Computed values

Within transition-state theory on rev-vdW-DF2//r2SCAN+rVV10, the etch step (*O)Si(OH)3 + H2O(g) → *OH + Si(OH)4(g) (H2O breaking the last Si-O back bond; once the site has reacted with 2 H2O) on α-quartz SiO2(10-10) with 7.6 vicinal silanols per nm² (1.31 nm² cell) (remark: r2SCAN+rVV10 missed its lab check on barriers; the products lie above the transition state) is found to have a log10 reaction rate (s⁻¹ per free site, from gas, 1 Torr, 250 °C) of -3.8, a log10 reaction rate (s⁻¹ per free site, from gas, 1 Torr, 600 °C) of -1.3, a log10 of the forward rate constant (s⁻¹) at 25 °C, starting from the adsorbed reactant of -8.7, a log10 of the forward rate constant (s⁻¹) at 250 °C, starting from the adsorbed reactant of 0.8 and a log10 of the forward rate constant (s⁻¹) at 600 °C, starting from the adsorbed reactant of 5.8.
Within transition-state theory on r2SCAN+rVV10, the etch step Cl2(g) → Cl (on a further Ge) + Cl (on the site's own Ge and its neighbour Ge), with the surface's Ge-Ge and Ge-Ge (the named bond) parted (the first reaction of Cl2 near the Ge-Ge chain bond of (*Ge)(*GeH)2GeCl) on (110)-oriented germanium in which every top surface atom carries one H atom (1.36 nm² slab model) (remark: this method missed its lab check on barriers; another bond may react more easily) is found to have a log10 reaction rate (s⁻¹ per free site, from gas, 1 Torr, 25 °C) of -3.5, a log10 reaction rate (s⁻¹ per free site, from gas, 1 Torr, 250 °C) of -0.8, a log10 reaction rate (s⁻¹ per free site, from gas, 1 Torr, 600 °C) of 0.8, a log10 of the forward rate constant (s⁻¹) at 25 °C, starting from the adsorbed reactant of 2.2, a log10 of the forward rate constant (s⁻¹) at 250 °C, starting from the adsorbed reactant of 6.6 and a log10 of the forward rate constant (s⁻¹) at 600 °C, starting from the adsorbed reactant of 9.0.
Within transition-state theory on r2SCAN+rVV10, the etch step H2O2(g) → H2O (near the surface, with no covalent bond to it) + O (on the site's neighbour Si and a further Si), with the surface's Si-Si and As-Si parted (the first reaction of H2O2 near the Si-Si back bond of (*Si)2(*SiH)SiH; doped with As; As in place of a subsurface Si, two bonds from the site) on H-terminated Si(100)-(2×1) (one H per dimer atom) (1.18 nm² slab model) (remark: this method missed its lab check on barriers; a state is metallic, and so sensitive to the k-mesh; another bond may react more easily; for very heavy doping, and the dopant's effect is uncertain by about 0.1 eV) is found to have a log10 reaction rate (s⁻¹ per free site, from gas, 1 Torr, 600 °C) of 4.8 and a log10 of the forward rate constant (s⁻¹) at 25 °C, starting from the adsorbed reactant of 11.0.
The etch step (*N)SiF3 + HF(g) → *NH + SiF4(g) (HF breaking the last Si-N back bond; once the site has reacted with 2 HF; the site also has a dative bond to *NH2) on β-Si₃N₄(101̄0) (NH₂: 4.5 nm⁻², NH: 4.5 nm⁻²) (1.32 nm² slab model) was studied in transition-state theory on HSE06-D3(BJ)//r2SCAN+rVV10 (remark: r2SCAN+rVV10 missed its lab check on barriers), where its log10 reaction rate (s⁻¹ per free site, from gas, 1 Torr, 250 °C) equals -2.3, its log10 reaction rate (s⁻¹ per free site, from gas, 1 Torr, 600 °C) equals -0.5, its log10 of the forward rate constant (s⁻¹) at 25 °C, starting from the adsorbed reactant equals -7.5, its log10 of the forward rate constant (s⁻¹) at 250 °C, starting from the adsorbed reactant equals 1.0 and its log10 of the forward rate constant (s⁻¹) at 600 °C, starting from the adsorbed reactant equals 5.6.